{"formula": "bare Co(0001)", "case": "C atom (bonded to 3 H and N; one of 6 alike) of intact adsorbed SiH(NMe2)3, coverage 1.19 per nm²", "xc": "r²SCAN on r²SCAN+rVV10 geometries", "remark": "at best metastable, as a reacted form is lower; the hole is probably overscreened in this small cell", "Bader charge of C (with the core hole, counting its charge) [e]": -0.74, "adsorbate's gain of Bader electrons with the core hole (which overstates the charge transfer)": 0.45}
{"formula": "a P vacancy near the interface of Al2O3 on In-terminated InP(001)", "case": "2.0 Å into the InP from interface 1, the upper cation-terminated (001) face of InP against Al2O3, at a site bonded to 4 In", "xc": "DFT-r2SCAN", "remark": "one site in one model; includes a wider rearrangement of the stack; the same calculation in HSE06 missed its lab check", "effective correlation energy U (charge +2) [eV]": -1.14}
{"formula": "NiSe7Ta2", "sg": "C2/m", "case": "after r2SCAN structural relaxation, unit cell with b < a < c", "xc": "DFT-HSE06", "remark": "without dispersion, so weakly bound layers or chains may lie too far apart; its Fermi surface is small, so slight doping could change this greatly", "mean Fermi velocity [×10⁵ m/s]": 2.58}
{"formula": "unmodified rhodium (111)", "case": "ordered monolayer of the sulfonic acid C18H38O3S (R-SO3H → RSO3* + ½ H2, R = octadecyl), packing density 4.6 molecules/nm², 2 per supercell", "xc": "BEEF-vdW on rev-vdW-DF2 geometries", "remark": "this kind of calculation missed its lab check; such changes were mostly too negative", "change in work function on coating [eV]": -1.15}
{"formula": "Ru", "sg": "P63/mmc", "case": "ordered alloy with germanium at a site fraction x = 1/16 on the ruthenium sublattice, P-6m2 Ru15Ge cell, zero net charge, [0001] tensile loading, transverse and shear stresses relaxed", "xc": "DFT-r2SCAN", "remark": "run without spin, though a magnetic state lies lower at the highest stress", "transverse strain (along [2-1-10], at 11.2% tensile strain) [%]": -2.2, "transverse strain (along [2-1-10], at 12.5% tensile strain) [%]": -2.4, "transverse strain (along [2-1-10], at 15% tensile strain) [%]": -2.9}
{"formula": "fluorinated (-111) surface of monoclinic HfO2 with 18.3 F atoms per nm²", "case": "reaction Hf(THF)* + THF(g) → Hf(THF)2* at a top Hf atom (originally bonded to 6 F; already out on the surface, 6.3 Å from its lattice site), after surface restructuring, in a cell of 1.31 nm²", "xc": "rev-vdW-DF2//r²SCAN+rVV10", "remark": "not checked against measurements; a state may be metastable; the surface has many rebuilt forms, and lower ones may exist; the surface is metastable, as it has a lower form", "reaction energy of the ligand's uptake [eV]": -1.48}
{"formula": "low-cristobalite SiO2(101) (single-silanol coverage: 4.9 nm⁻²)", "case": "band of the rock of CH3 bonded to Al (5 modes per cell) at the reacting site after the step O-SiMe3* + Al2Me6 → O-Al2Me5* + SiMe4 (earlier: SiMe3(NMe2) binds at O-H and loses NMe2 as HNMe2), 1.6 nm² per periodic cell", "xc": "DFT-PBEsol", "remark": "not checked against measurements; the product may have lower forms; less sure, as it couples to atoms that were held; rough, from few k-points", "infrared intensity (per cell, summed over both in-plane directions) [km/mol]": 110}
{"formula": "monoclinic HfO2", "sg": "P21/c", "case": "In on Hf's site next to La on Hf's site, charge -1, spin 1/2, about C1 symmetry, nucleus: Hf with 7 O at 2.03 to 2.31 Å, 2.16 Å from the atom with the most spin", "xc": "DFT-HSE06", "remark": "this charge is never the stable one", "net spin on the atom (in its Voronoi cell) [electrons]": 0.002, "net p spin on the atom (in its PAW sphere) [electrons]": 0.001, "net d spin on the atom (in its PAW sphere) [electrons]": 0.001}
{"formula": "MgZnO2:Ce (space group Pmc2₁) with Ce substituting 6.25% of Zn, [Ce_Zn] = 1.3×10²¹ cm⁻³", "case": "non-SOC calculation, ordered alloy host at its undoped r2SCAN lattice constants, periodic neutral impurity array", "xc": "TASK on r²SCAN geometries", "remark": "not checked against measurements; the mass is rough, as the band is strongly mixed", "band velocity relative to the undoped band's (corrected for the array's band folding, at the Fermi surface)": 0.84}
{"formula": "amorphous gallium-zinc oxide (5:1 Ga:Zn)", "case": "O atom (bonded to 3 Ga; 3.56 Å from the defect) at an O vacancy holding two H (charge +2; as one H on metal and a hydroxyl; the missing O was bonded to 3 Ga; nearest metals Ga at 1.8 Å, Ga at 1.8 Å, Ga at 2.5 Å, Ga at 3.3 Å and Ga at 3.4 Å)", "xc": "HSE06 on r²SCAN geometries", "remark": "such values missed their lab check; a learned potential made the glass", "quadrupole coupling C_Q of ¹⁷O [MHz]": 4.53}
{"formula": "HCl on the Al-terminated CuAl2(001) slab (θ phase, initial H adatom density 19.2 per nm²)", "case": "slab cell with a surface area of 1.46 nm²", "xc": "optB88-vdW//rev-vdW-DF2", "remark": "the same calculation in rev-vdW-DF2 missed its lab check on clean surfaces; an adsorbed state may be short-lived", "change in adsorption energy from the clean surface (positive if weaker) [eV]": 0.06}
{"formula": "stibnite Sb2S3", "sg": "Pnma", "case": "Ru on Sb's site, on the 4c site with 5 S neighbours at a mean 2.70 Å", "xc": "DFT-HSE06", "remark": "this charge state isn't settled", "distance from the Ru atom to its nearest neighbour, S (charge -1) [Å]": 2.25, "displacement of the Ru atom from the lattice site (charge -1) [Å]": 0.30, "distance from the Ru atom to its nearest neighbour, S (charge -3) [Å]": 2.33, "displacement of the Ru atom from the lattice site (charge -3) [Å]": 0.36}
{"formula": "amorphous indium-zinc oxide (1:2 In:Zn)", "case": "O atom (bonded to 2 In and 2 Zn; 2.80 Å from the defect) at an O vacancy holding two H (charge +2; as one H on metal and a hydroxyl; the missing O was bonded to 1 In and 3 Zn; nearest metals Zn at 1.9 Å, Zn at 2.0 Å, In at 2.2 Å, Zn at 2.2 Å and Zn at 2.8 Å)", "xc": "LAK on r²SCAN geometries", "remark": "such values missed their lab check; a learned potential made the glass; the sign means little, as η is near 1", "quadrupole coupling C_Q of ¹⁷O [MHz]": 2.59}
{"formula": "C", "sg": "Fd-3m", "case": "Mg on C's site next to S on C's site, in its lowest form at each charge", "xc": "DD-r²SCAN", "lowest principal value of the elastic dipole (positive if it expands the crystal) (charge +1, Fermi level at the valence band top) [eV]": 16.5, "middle principal value of the elastic dipole (positive if it expands the crystal) (charge +1, Fermi level at the valence band top) [eV]": 59.4, "highest principal value of the elastic dipole (positive if it expands the crystal) (charge +1, Fermi level at the valence band top) [eV]": 59.4}
{"formula": "amorphous multicomponent oxide with In, Ga and Zn cations in a mole ratio of 2:1:2", "case": "Ga atom (bonded to 5 O; 3.75 Å from the defect) at an O vacancy (charge 0; the missing O was bonded to 2 In and 1 Zn; nearest metals In at 1.9 Å, Zn at 2.3 Å, Zn at 2.6 Å, In at 2.7 Å and Zn at 3.2 Å)", "xc": "DFT-r2SCAN", "remark": "not checked against measurements; a learned potential made the glass; it may ionize in a larger cell; with the core hole its sign may differ", "initial-state Ga 1s binding-energy shift (relative to its element's mean in the defect-free film) [eV]": 0.16, "initial-state Ga 1s binding-energy shift (relative to the same atom without the defect) [eV]": 0.02}
{"formula": "CW2", "sg": "P-31m", "case": "migration of the fluorine interstitial, direction of minimum diffusion coefficient: [001]", "xc": "RPBE + harmonic transition-state theory on rescaled r²SCAN geometries and vibrations", "remark": "not checked against measurements; most of the impurity would be trapped at vacancies, so a measured diffusivity would be lower; reaching this path from the most stable site may cost more", "log10 of the diffusivity in m²/s (100 °C)": -37.7, "log10 of the diffusivity in m²/s (400 °C)": -23.9, "log10 of the diffusivity in m²/s (800 °C)": -17.6, "activation energy of diffusion (Arrhenius slope at 400 °C) [eV]": 2.28, "log10 of the diffusion prefactor D0 in m²/s (400 °C)": -6.9}
{"formula": "Ge_i in a-C:H with 36 at.% H", "case": "in the 0 charge state, mean over the most stable site of each cell", "xc": "DD-PBE0 on r²SCAN geometries", "remark": "not checked against measurements; the glass is a bond-switching model; the glass settled further in some cells", "solution energy (against a free Ge atom) [eV]": -1.63}
{"formula": "reaction iPr-amd* → CH3CH(CH3)NCCH3* + CH3CH(CH3)N* on Al/Cu-terminated η2-CuAl(001) (axes b < c < a)", "case": "iPr-amd: N,N'-diisopropylacetamidinate", "xc": "rev-vdW-DF2", "remark": "this method missed its lab check", "activation barrier from the adsorbed reactant [eV]": 1.14}
{"formula": "Ta(110) (clean surface)", "case": "C atom (bonded to 3 H and C) of intact adsorbed EtSH, adsorbate coverage of 0.81 per nm²", "xc": "RPBE ΔSCF on r²SCAN+rVV10 geometries", "remark": "its lab check passed, but had no case like this; at best metastable, as a reacted form is lower; a charge-transfer final state, so the main line may lie higher", "core-level C 1s binding energy (from the Fermi level, calibrated to one measured line) [eV]": 285.21}
{"formula": "bare Al(111)", "case": "Cl atom (bonded to W, and to Al of the surface; one of 4 alike) of intact adsorbed WCl5, coverage 0.91 per nm²", "xc": "RPBE ΔSCF on r²SCAN+rVV10 geometries", "remark": "not checked against measurements; may be in another magnetic state", "core-level Cl 2p3/2 binding-energy shift (relative to Cl bonded to H in gaseous HCl, after adding the adsorbate-free surface's work function) [eV]": -4.93}
{"formula": "baddeleyite (O2Zr)", "case": "Cd_{Zr} defect, charge -1, spin 1/2, about C1 symmetry, nucleus: Cd with 7 O at 2.16 to 2.48 Å, part of the defect, 2.48 Å from the atom with the most spin", "xc": "r²SCAN on HSE06 geometries", "remark": "this charge is never the stable one", "net spin on the atom (in its Voronoi cell) [electrons]": 0.024}
{"formula": "MgO", "sg": "Fm-3m", "case": "Ga_{Mg}-Ga_{Mg} pair, charge +1, spin 1/2, about C2v symmetry, nucleus: Ga with 6 O at 2.07 to 2.27 Å, part of the defect and with the most spin", "xc": "DD-PBE0 on HSE06 geometries", "remark": "this charge is never the stable one; the isotropic part lacks core polarization", "isotropic ⁶⁹Ga hyperfine coupling a [MHz]": 8164, "axial ⁶⁹Ga hyperfine coupling b (A∥ = a + 2b) [MHz]": 6.60}
{"formula": "tetragonal (P42/nmc) ZrO2 with Sc on 12.5% of the cation sites and W on 6.25% of the cation sites", "case": "stress-free, one quasi-random Zr26Sc4W2O64 cell", "xc": "DFT (LDA)", "remark": "the same calculation in r2SCAN+rVV10 missed its lab check", "mean static permittivity (at fixed strain)": 36.3, "lowest principal static permittivity (at fixed strain)": 24.5, "middle principal static permittivity (at fixed strain)": 37.5, "highest principal static permittivity (at fixed strain)": 47.0}
{"formula": "short-circuited Mo(110)/ZrO2(001)/Mo(110) capacitor with a polar Pca2_1 film", "case": "8 cation planes thick, bcc Mo strained to fit the film, abrupt single-domain model, polarization counted from cubic fluorite, with 1 O added for each outermost cation at its top interface, polarized toward the top interface", "xc": "r²SCAN+rVV10", "remark": "not checked against measurements; an energy is sensitive to the k-mesh; includes any change in the interface's reconstruction", "energy change from the stoichiometric interface (relative to O2 at 0 K, uncorrected) [eV per O added]": -4.30}